DFT results

| compound | symmetry | case | method | remark | binding energy of an extra hydrogen atom to the host lattice [eV] | V(host + one H atom) − V(host) [Å3] | change in total cell magnetisation on addition of one hydrogen atom [μ_B] |
|---|---|---|---|---|---|---|---|
| Pd2SbSm5 | I4/mcm | interstitial hydrogen | DFT (r2SCAN) | 4f moments left out | 1.04 | 2.8 | 0.00 |